First-principles data

crystal & space group & case & functional & net moment [μB/atom] \\
\hline
LaScW$_2$Fe$_2$ & Pmna & superlattice with 2/2 periodicity & v2-sregTM & 0.20 \\